At the a mean-field microkinetic model on RPBE//rev-vdW-DF2 (worse than guessing on published processes) level, the Ni(PF$_{3}$)$_{4}$/SiH$_{2}$I$_{2}$ thermal ALD process for Ni$_{2}$Si on Ni-terminated δ-Ni$_{2}$Si(100) (indexed with b < a < c) (doses: 10 Pa for 2 s then 100 Pa for 10 s, with 5 s purges) (remark: this model missed its lab check; growth from the precursor alone may be false; some by-products' volatility is assumed; saturation is unsure, as dense layers rebuild the surface; no growth of Ni2Si; that may be false, as this functional puts deposition too far uphill) shows a net GPC (Ni, 100 °C) of 0.00 atoms/nm², a net GPC (Si, 100 °C) of 0.00 atoms/nm², a net GPC (Ni, 200 °C) of 0.00 atoms/nm², a net GPC (Si, 200 °C) of 0.00 atoms/nm², a net GPC (Ni, 300 °C) of 0.00 atoms/nm² and a net GPC (Si, 300 °C) of 0.00 atoms/nm².